Calculated properties

We ran r²SCAN ΔSCF on r²SCAN+rVV10 geometries on a Hf atom (in C6H18HfN3; bonded to 3 N, and to 2 N of the surface) of the adsorbed product of the step Hf(NMe2)4 → Hf(NMe2)3* + NMe2* on bare, unpassivated (10-10) GaN (adsorbed at an areal density of 1.01/nm²) (remark: its lab check passed, but had no case like this; its calibration, in a metal, may not carry over; the product may have lower forms; less sure for a transition metal in a compound) and found that its E_B(Hf 4f7/2) (adsorbate-free surface E_vac = 0, calibrated to one experimental line) is 21.29 eV.